Computed values

formula; symmetry; case; measured; theory; result
scheelite ZrGeO4(0 0 1); -; 10.5 Å thick film; -; SCAN; ionization energy 7.91 eV
Hf2GeSi3; C2; -; -; PBE; density of states within about 0.2 eV of the Fermi level 0.305 states/eV per atom
CuO(1 0 1); P42/mmc; 5.0 Å thick film; -; PBEsol; surface energy 0.63 J/m²
Bi3SbTe6; Cm; freestanding sheet, thickness 1 layer; -; PBE0@PBE; computed smallest direct gap 2.129 eV
2H-SnS2; -; freestanding sheet, 3 monolayers; SnS2 (P-3m1): ionisation energy 6.54 eV; LDA; ionization energy 6.75 eV
LaO; Fm-3m; (110) surface, 10.8 Å film; bulk LaO (NaCl type, Fm-3m): band gap 0 eV (metallic, no gap); LDA; computed band gap 0.00 eV
Hf2Zr2S5Se3; Cm; -; -; PET-OMAD-S+D3(BJ) (machine-learned potential); volume 21.3 Å³ per atom
Cd3HgZnTe5; Cm; -; -; PET-OMAD-S+D3(BJ) (machine-learned potential); formation energy -0.23 eV per atom